Q: What does MACE-MPA-0 (machine-learned potential) give for Li8O3S (P-42m)?
A: The lowest optical phonon at the zone centre (negative if imaginary) is -143.0 cm⁻¹.

Q: What does MACE-MPA-0 (machine-learned potential) give for V3PtZn8 (P4/mmm) (remark: not the ground state)?
A: The lowest optical phonon at the zone centre (negative if imaginary) is 70.86 cm⁻¹.

Task: estimate the DFT (r2SCAN) result for CsK (Pm-3m, cubic) (biaxial ε_∥ = -3%, (001) plane).
Answer: lowest optical phonon at the zone centre (negative if imaginary) 50.60 cm⁻¹

Task: estimate the PET-OMat-S (machine-learned potential) result for Ta2WCN2 (Pm, monoclinic).
Answer: lowest optical phonon at the zone centre (negative if imaginary) 141.2 cm⁻¹